Task: estimate the DFT-LDA result for InGaSTe (space group P3̄m1, No. 164) (under biaxial strain of -0.5% in the (0001) plane).
Answer: energy relative to the unstrained cell 0.337 meV/atom and mean in-plane stress, positive in tension -0.414 GPa

Task: estimate the PET-OMat-S (machine-learned potential) result for Ir₃In₂Al (space group P4/mmm, No. 123) (under biaxial strain of +3.6% in the (001) plane).
Answer: energy relative to the unstrained cell 23.46 meV/atom and mean in-plane stress, positive in tension 5.557 GPa